formula & space group & case & functional & result & measured \\
\hline
Mg4LiAg2 & R-3m & - & SevenNet-0 (machine-learned potential) & bulk elastic modulus 38 GPa & - \\
ordered Hf$_{0.5}$Zr$_{0.5}$SeTe & P$\bar{3}$m1 & biaxial ε$_∥$ = +0.5%, (0001) plane & r2SCAN+D3(BJ) & calculated band-gap energy 0.00 eV & - \\
ordered In$_{0.25}$Al$_{0.75}$Sb$_{0.25}$As$_{0.75}$ & P3m1 & biaxial ε$_∥$ = +1.5%, (10$\bar{1}$0) plane & N12 & volume 25.7 Å^3/atom & - \\
fcc iridium & Fm$\bar{3}$m & biaxial ε$_∥$ = +0.8%, (111) plane & r2SCAN & electrical resistivity at 300 K 5.0 μΩ·cm & unstrained Ir (A1 (fcc), Fm-3m): resistivity 4.93 μΩ cm (273 K) \\